DFT results

## InP, substitutional tungsten on the indium site, net spin 2 μB at charge +1 and 1 μB at charge 0
DD-r2SCAN results
mass-weighted structural difference ΔQ = (Σ m_i ΔR_i²)^½ between charge states +1 and 0: 1.36 amu^½ Å
largest atom displacement on changing charge state, +1/0: 0.04 Å

## Zr(NMe2)4 adsorbed on hydroxylated β-Ga2O3(010), with 5.8 terminal OH and 5.8 bridging OH per nm², coverage 0.73 per nm², reacted: ZrC8H26N4 (with H2 from the surface, on O)
ωB97M-V//r2SCAN+rVV10 results
remark: not checked against measurements; other products may be lower
energy of reactive adsorption from the gas phase, negative for exothermic adsorption: -3.56 eV

## alpha-quartz GeO₂, yttrium–phosphorus defect pair (Y_Ge–P_Ge), charge +1, spin 1/2, about C1 symmetry, nucleus: O with 1 Ge at 1.71 Å and 1 Y at 2.06 Å, 2.87 Å from the atom with the most spin
DFT-HSE06 results
remark: a lower, rearranged state exists
isotropic ¹⁷O HFCC: -9.58 MHz
anisotropic ¹⁷O hyperfine coupling constant b (A∥ = a + 2b): -7.62 MHz
quadrupolar coupling constant χ of oxygen-17: -5.76 MHz
electric field gradient asymmetry parameter: 0.19
atomic spin population (Voronoi partitioning): 0.043 electrons
atomic s spin population ρ_s (PAW sphere): 0.001 electrons

## rutile SnO₂, substitutional vanadium on the tin site, charge 0, spin 1/2, about D2h symmetry, nucleus: Sn with 6 O at 2.05 to 2.10 Å, 3.69 Å from the atom with the most spin, mean of 4 alike
DFT-HSE06 results
remark: the isotropic part lacks core polarization
principal ¹¹⁹Sn hyperfine coupling constant of smallest magnitude: -16.4 MHz
intermediate-magnitude principal value of the ¹¹⁹Sn hyperfine tensor: -16.5 MHz
tin-119 hyperfine tensor eigenvalue with the largest absolute value: -18.0 MHz